Computed values

When a neutral missing Si atom (v(Si)) (site 6 of 9) in rhombohedral GeSi₉ (R3m) (germanium-rich, 40 atoms/cell) is calculated with PET-OMAD-S (machine-learned potential), the formation energy is 3.02 eV.
We ran DFT-PBEsol on neutral interstitial O (Oᵢ) in rhombohedral TaNbCN (R3m) (pure-element reservoirs, 28-atom supercell) and found that its formation energy is 0.73 eV.
When a neutral missing Al atom (v(Al)) in rhombohedral CdInAlO₄ (R3m) (pure-element reservoirs, 28-atom supercell) is calculated with MACE-MPA-0 (machine-learned potential), the formation energy is 11.01 eV.
We ran DFT-PBE on a neutral missing Ti atom (v(Ti)) (site 1 of 4) in monoclinic HfTi₄C₂N₃ (Cm) (pure-element reservoirs, 30-atom supercell) and found that its formation energy is 4.75 eV.
When a neutral Hf interstitial (Hfᵢ) in t-HfO₂ (oxygen-rich, 24 atoms/cell) is calculated with DFT-PBE (remark: doubtful: it includes the strain energy of another functional's geometry), the formation energy is 16.23 eV.
When a neutral missing Si atom (v(Si)) (site 1 of 4) in monoclinic CoNi₃Si₈ (C2/m) (pure-element reservoirs, 36-atom supercell) is calculated with DFT (LDA) (remark: doubtful: it includes the strain energy of another functional's geometry), the formation energy is 1.76 eV.
When a neutral Pd-on-Se antisite in PdSeS (P21/c) (24-atom cell, from the pure elements) is calculated with PET-OMat-S (machine-learned potential) (remark: doubtful: it includes the strain energy of another functional's geometry), the formation energy is 1.32 eV.
When a neutral S interstitial (Sᵢ) in orthorhombic Sb₂SSeI₂ (Pmn2₁) (pure-element reservoirs, 24-atom supercell) is calculated with DFT (LDA), the formation energy is 1.07 eV.
When neutral interstitial H (Hᵢ) in triclinic NaLiCr₂O₄ (P-1) (pure-element reservoirs, 32-atom supercell) is calculated with DFT-PBE, the formation energy is 2.35 eV.
We ran SevenNet-0 (machine-learned potential) on a neutral missing Tl atom (v(Tl)) in tetragonal TlI (I4/mmm) (I-rich chemical potentials, 32 atoms per supercell, biaxial ε∥ = +1% in (001)) and found that its formation energy is -0.71 eV.
When neutral interstitial Cu (Cuᵢ) in monoclinic Y₂ScInN₄ (C2/m) (pure-element reservoirs, 32-atom supercell) is calculated with DFT-PBEsol, the formation energy is 3.68 eV.
When a neutral missing Ta atom (v(Ta)) in monoclinic Ta₂O₂F₃ (C2/c) (pure-element reservoirs, 28-atom supercell) is calculated with DFT-PBE, the formation energy is -0.08 eV.
When a neutral missing Al atom (v(Al)) (site 2 of 3) in hexagonal MoAl₅ (P6₃22) (aluminum-rich, 48 atoms/cell) is calculated with DFT-PBEsol (remark: doubtful), the formation energy is 2.00 eV.
When a neutral Ag vacancy (site 2 of 2) in NaAgCl2 (P2/m) (24-atom cell, from the pure elements) is calculated with DFT-PBEsol (remark: doubtful: it includes the strain energy of another functional's geometry), the formation energy is 0.65 eV.
When a neutral missing Ca atom (v(Ca)) in trigonal CaAgAs (P31m) (pure-element reservoirs, 27-atom supercell) is calculated with LAK (remark: doubtful: it includes the strain energy of another functional's geometry), the formation energy is 3.38 eV.
When neutral Ga on the P site (Ga(P)) in tetragonal GaAlP₂ (P-4m2) (pure-element reservoirs, 32-atom supercell) is calculated with PBEsol+D3(BJ) (remark: doubtful: it includes the strain energy of another functional's geometry), the formation energy is 3.12 eV.